Within r2SCAN, TaSiO₄ in P3 is found to have a computed band gap of 1.39 eV.